Calculated properties

Crystal & Symmetry & System & Theory & Remark & Result \\
\hline
clean Mo(110) surface & - & band of the in-plane vibration of H bonded to three Mo (mixed with the up-and-down vibration of H bonded to three Mo; 2 modes per cell) at the reacting site after the step BH3 → BH2* + H*, 1.1 nm² cell & r²SCAN+rVV10 & such values missed their lab check in r2SCAN+rVV10; the product may have lower forms & intensity-weighted harmonic frequency ΣI_iω_i/ΣI_i 801 cm-1; harmonic wavenumber ν̃ of the deuterated analogue (D instead of H) 567 cm-1 \\
Si(001)-(2×1):H surface (termination intact outside the sites involved) & - & band of the Si-Si stretch of SiH3 bonded to Si (mixed with the motion of the slab's own bonds; one mode per cell) at the reacting site after the step Si2H6(g) → SiH3* + SiH3* (at the two atoms of one dimer (bare Si and bare C)), 2.4 nm² cell & rev-vdW-DF2 & the product may have lower forms; less sure, as it couples to atoms that were held & harmonic frequency 438 cm-1 \\
ZB InP & - & beryllium at the indium position neighboring magnesium at the indium position, charge 0, Cs symmetry, local vibrational mode: the highest of 11 found about its light atoms & PBEsol at r²SCAN's lattice & the defect has a further local mode, which wasn't calculated; further local modes may be missing & harmonic mode frequency ω (64-site supercell, Brillouin zone sampled at one point) 568 cm-1 \\
cubic Y2O3 & - & calcium at the yttrium position neighboring nitrogen at the oxygen position, charge +1, C1 symmetry, local vibrational mode: the only one, mainly a stretch of O-N & PBEsol at r²SCAN's lattice & its lab check passed, but had no case like this & harmonic vibrational frequency 1008 cm-1 \\
α-cristobalite SiO2(101) with 4.9 single silanols per nm² & - & band of the O-H stretch of weakly hydrogen-bonded OH bonded to Si (the lower in wavenumber of 2 such; one mode per cell) at the reacting site before the step O-HfI3* + NH3 → O-HfI2(NH2)* + HI (earlier: HfI4 binds at O-H and loses I as HI), 1.6 nm² cell & r²SCAN+rVV10 & such values missed their lab check in r2SCAN+rVV10 & harmonic frequency 3617 cm-1; harmonic wavenumber ν̃ of the deuterated analogue (D instead of H) 2635 cm-1 \\
wurtzite GaN & P63mc & Cd on Ga's site next to interstitial F, charge -1, C1 but nearly Cs symmetry, local vibrational mode: the 8th highest of 8, in a phonon gap & DFT (r2SCAN) & its lab check passed, but had no case like this & harmonic vibrational frequency 376 cm-1 \\
sinoite (Si2N2O) & - & aluminum at the silicon position neighboring aluminum at the silicon position, charge 0, C1 symmetry, local vibrational mode: the 2nd highest of 2, mainly a stretch of N-Al, in a phonon gap & DFT (r2SCAN) & its lab check passed, but had no case like this; a nearby empty level may soften the modes too much; may lie within the host's longitudinal optical band & harmonic vibrational frequency 796 cm-1 \\
β-Si3N4(0001) with surface densities of 6.0 nm⁻² for NH2 and 6.0 nm⁻² for NH & - & band of the antisymmetric N-H stretch of NH2 bonded to Mo (mixed with the antisymmetric N-H stretch of weakly hydrogen-bonded NH2 bonded to Si; one mode per cell) at the reacting site after the step N-MoF5* + NH3 → N-MoF4(NH2)* + HF (earlier: MoF6 binds at N-H and loses F as HF; one surface proton had also moved), 1.5 nm² cell & r²SCAN+rVV10 & such values missed their lab check in r2SCAN+rVV10; the product may have lower forms & harmonic frequency 3615 cm-1; harmonic wavenumber ν̃ of the deuterated analogue (D instead of H) 2669 cm-1 \\
OH-terminated amorphous InGaZnO4 (6.9 OH nm⁻²) & - & band of the skeletal bend at Al bonded to two Cl and two O (mixed with the Al-Cl stretch of Cl bonded to Al and In; Zn-O stretch of O bonded to Al and two Zn; one mode per cell) at the reacting site before the step O-AlCl2* + H2O → O-AlCl(OH)* + HCl (earlier: AlCl3 monomer binds at O-H and loses Cl as HCl), 1.2 nm² cell & DFT (PBEsol) & such values missed their lab check in r2SCAN+rVV10; one small patch, and a learned potential made the glass; less sure, as it couples to atoms that were held & harmonic frequency 438 cm-1 \\
wurtzite ZnO & P63mc & silver at the zinc position neighboring aluminum at the zinc position, charge +1, C1 symmetry, local vibrational mode: the 7th highest of 8, in a phonon gap & DFT (r2SCAN) & its lab check passed, but had no case like this & harmonic vibrational frequency 309 cm-1 \\
bare Ru(0001) & - & band of the W-C stretch of C bonded to O and W (2 modes per cell) at the reacting site after the step W(CO)6 → W(CO)5* + CO*, 1.0 nm² cell & r²SCAN+rVV10 & such values missed their lab check in r2SCAN+rVV10; the product may have lower forms & intensity-weighted harmonic frequency ΣI_iω_i/ΣI_i 402 cm-1 \\
otherwise H-covered 3C-SiC(001)-2×1 & - & band of the bend of SiH bonded to two C and Si (the higher in wavenumber of 2 such; one mode per cell) beside the reacting site before the step C2H2(g) → C2H2* (at the two atoms of one dimer (bare Si and bare Si)), 1.5 nm² cell & rev-vdW-DF2 & less sure, as it couples to atoms that were held & harmonic frequency 707 cm-1 \\
hydroxylated (001)-oriented monoclinic HfO2 surface with 7.6 × 10¹⁴ bridging OH/cm² & - & band of the O-H stretch of hydrogen-bonded OH bonded to two Hf (4 modes per cell), 1.1 nm² cell & DFT (PBEsol) & such values missed their lab check in r2SCAN+rVV10 & intensity-weighted harmonic frequency ΣI_iω_i/ΣI_i 3146 cm-1 \\
alpha-Ge & - & substitutional indium atom neighboring a substitutional silicon atom, at the measured lattice, charge -1, C3v symmetry, local vibrational mode: the highest of 2, 2-fold degenerate & DFT (PBEsol) & - & harmonic mode frequency ω (64-site supercell, Brillouin zone sampled at one point) 390 cm-1 \\
zinc-blende GaAs & F-43m & As on Ga's site next to interstitial H, charge +1, C3v symmetry, local vibrational mode: the highest of 2, mainly a stretch of As-H & DFT (r2SCAN) & - & harmonic vibrational frequency 2106 cm-1; harmonic mode frequency ω (64-site supercell, Brillouin zone sampled at one point) 2083 cm-1; harmonic vibrational frequency of the deuterated defect (H → D) 1498 cm-1 \\
hydroxylated α-Al2O3(0001) slab bearing 15.3 bridging OH per square nanometer of surface & - & band of the rock of CH3 bonded to Si (the highest in wavenumber of 3 such; one mode per cell) at the reacting site after the step O-H* + O-SiMe2(NMe2)* → (O)2SiMe2* + HNMe2 (earlier: SiMe2(NMe2)2 binds at O-H and loses NMe2 as HNMe2), 1.4 nm² cell & rev-vdW-DF2 & such values missed their lab check in r2SCAN+rVV10; the product may have lower forms & harmonic frequency 836 cm-1 \\
clean Rh(111) surface & - & band of the in-plane vibration of H bonded to three Rh (the lower in wavenumber of 2 such; 2 modes per cell) at the reacting site after the step H2 → H* + H* (H2 dissociates at a bond to H), 1.0 nm² cell & r²SCAN+rVV10 & such values missed their lab check in r2SCAN+rVV10; the product may have lower forms & intensity-weighted harmonic frequency ΣI_iω_i/ΣI_i 743 cm-1; harmonic wavenumber ν̃ of the deuterated analogue (D instead of H) 526 cm-1 \\
O/Ir(111) at θ = 1/4 ML, fcc hollow sites, (2×2) & - & band of the C-H stretch of CH2 bonded to two C (the highest in wavenumber of 3 such; 2 modes per cell) at the reacting site after the step Ru(EtCp)2 → C14H17Ru* + H* (Ru(EtCp)2 dissociates at a C-H bond of an ethyl's CH3), 1.0 nm² cell & r²SCAN+rVV10 & such values missed their lab check in r2SCAN+rVV10; the product may have lower forms & intensity-weighted harmonic frequency ΣI_iω_i/ΣI_i 3004 cm-1; anharmonic wavenumber ν̃_anh (Morse approximation) 2838 cm-1; harmonic wavenumber ν̃ of the deuterated analogue (D instead of H) 2209 cm-1 \\
wurtzite BeO & - & oxygen vacancy neighboring hydrogen at an interstitial site, charge -1, Cs symmetry, local vibrational mode: the 3rd highest of 3 & PBEsol at r²SCAN's lattice & - & harmonic vibrational frequency 1458 cm-1 \\
wurtzite AlN & P63mc & B on Al's site next to Mg on Al's site, charge 0, Cs symmetry, local vibrational mode: the highest of 3, mainly a stretch of N-B & RPBE at r²SCAN's lattice & - & harmonic vibrational frequency 1061 cm-1 \\
2H-WSe2 & - & molybdenum at the tungsten position neighboring phosphorus at the selenium position, 2H polytype, at the measured lattice, charge 0, Cs symmetry, local vibrational mode: the highest of 3, mainly a stretch of Mo-P & RPBE & - & harmonic vibrational frequency 356 cm-1 \\
clean Si0.5Ge0.5(001)(2×1) & - & band of the scissor of BH2 bonded to Si (one mode per cell) at the reacting site after the step BH3(g) → BH2* + H* (at the two atoms of one dimer (bare Si and bare Si)), 2.5 nm² cell & r²SCAN+rVV10 & the product may have lower forms & harmonic frequency 1099 cm-1; harmonic wavenumber ν̃ of the deuterated analogue (D instead of H) 846 cm-1 \\
monoclinic ZrO2 & P21/c & N on O's site next to Ti on Zr's site, charge +4, at a 3-fold site of O, C1 symmetry, local vibrational mode: the 2nd highest of 2, an asymmetric O-N-O stretch & DFT (r2SCAN) & its lab check passed, but had no case like this & harmonic vibrational frequency 908 cm-1; harmonic LVM frequency (defect nitrogen as ¹⁵N instead of ¹⁴N) 890 cm-1; ω_harm (¹⁶O→¹⁸O, one O at 1.39 Å from defect N) 897 cm-1 \\
bare Co(0001) & - & band of the C-H stretch of CH bonded to two C and Co (2 modes per cell) at the reacting site after the step aniline → NHPh* + H* (aniline dissociates at a bond to H), 0.8 nm² cell & rev-vdW-DF2 & such values missed their lab check in r2SCAN+rVV10; the product may have lower forms & intensity-weighted harmonic frequency ΣI_iω_i/ΣI_i 3067 cm-1 \\